{"formula": "monoclinic HfO2", "sg": "P21/c", "case": "nearest-neighbor Nb_{Hf}–Ca_{Hf} pair, charge 0, spin 1/2, about C1 symmetry, nucleus: O with 3 Hf at 2.04 to 2.16 Å, 2.61 Å from the atom with the most spin", "xc": "DFT-HSE06", "remark": "this charge is never the stable one", "p-projected spin magnetization within the atom's PAW sphere [electrons]": 0.079}
{"formula": "HfZrO4", "sg": "Pc", "case": "W on Hf's site next to a vacancy of O, polar orthorhombic phase, Hf and Zr in alternate (001) planes, charge 0, spin 1, on the O site with 2 Hf and 2 Zr at a mean 2.19 Å, about C1 symmetry, nucleus: O with 1 W at 2.07 Å, 1 Hf at 2.12 Å and 1 Zr at 2.12 Å, 2.07 Å from the atom with the most spin", "xc": "DFT-HSE06", "p-projected spin magnetization within the atom's PAW sphere [electrons]": 0.014}
{"formula": "corundum (Al2O3)", "case": "nearest-neighbor Zn_{Al}–Si_{Al} pair, charge +1, spin 1/2, about C1 symmetry, nucleus: O with 3 Al at 1.87 to 1.94 Å and 1 Zn at 2.06 Å, 2.56 Å from the atom with the most spin", "xc": "DFT-HSE06", "p-projected spin magnetization within the atom's PAW sphere [electrons]": 0.177}
{"formula": "HfSiO4", "sg": "I41/amd", "case": "P on Si's site next to P on Si's site, charge -1, spin 1/2, about C1 symmetry, nucleus: O with 1 P at 1.72 Å and 2 Hf at 2.11 to 2.12 Å, 1.72 Å from the atom with the most spin, the higher in isotropic coupling's size of 2 such", "xc": "DFT-HSE06", "remark": "this charge is never the stable one", "p-projected spin magnetization within the atom's PAW sphere [electrons]": 0.078}
{"formula": "w-AlN", "case": "nearest-neighbor Zr_{Al}–O_{N} pair, charge 0, spin 1, about Cs symmetry, nucleus: O with 3 Al at 1.82 to 1.97 Å and 1 Zr at 2.21 Å, part of the defect, 2.21 Å from the atom with the most spin", "xc": "DFT-HSE06", "remark": "the ground state is unsure", "p-projected spin magnetization within the atom's PAW sphere [electrons]": 0.035}
{"formula": "monoclinic ZrO2", "sg": "P21/c", "case": "Si on Zr's site next to interstitial O, charge -1, spin 1/2, about C1 symmetry, nucleus: O with 1 O at 1.99 Å and 3 Zr at 2.16 to 2.17 Å, 1.99 Å from the atom with the most spin", "xc": "DFT-HSE06", "remark": "this charge is never the stable one", "p-projected spin magnetization within the atom's PAW sphere [electrons]": 0.403}
{"formula": "α-quartz SiO2", "sg": "P3221", "case": "C on O's site next to interstitial Cu, charge +2, spin 1/2, about C1 symmetry, nucleus: O with 2 Si at 1.69 to 1.70 Å and 1 Cu at 1.89 Å, 3.24 Å from the atom with the most spin", "xc": "DFT-HSE06", "remark": "may be spin-contaminated", "p-projected spin magnetization within the atom's PAW sphere [electrons]": -0.018}
{"formula": "monoclinic Ga2O3", "case": "nearest-neighbor Fe_{Ga}–Be_{Ga} pair, charge -1, spin 5/2, on the Ga site with 4 O at a mean 1.84 Å and the Ga site with 6 O at a mean 2.00 Å, about C1 symmetry, nucleus: O with 2 Ga at 1.83 Å and 1 Fe at 1.97 Å, 1.97 Å from the atom with the most spin", "xc": "DFT-HSE06", "p-projected spin magnetization within the atom's PAW sphere [electrons]": 0.076}